| formula | space group | case | functional | CO adsorption energy (HSE06+D4) [eV] |
|---|---|---|---|---|
| delafossite CuAlO2 | R-3m | (01-12) surface | the study of adsorption in HSE06+D4 (starting from r2SCAN's structures) | -0.43 |
| ZnCuAgCl4(010) surface | Pc | - | the study of adsorption in HSE06+D4 (starting from r2SCAN's structures) | -0.79 |
| LaSBr(100) surface | P2_1/c | - | the study of adsorption in HSE06+D4 (starting from r2SCAN's structures) | -0.48 |
| CuLaOSe(102) surface | P4/nmm | - | the study of adsorption in HSE06+D4 (starting from r2SCAN+rVV10's structures) | -0.58 |
| delafossite CuLaO2(01-12) surface | R-3m | - | the study of adsorption in HSE06+D4 (starting from r2SCAN's structures) | -0.38 |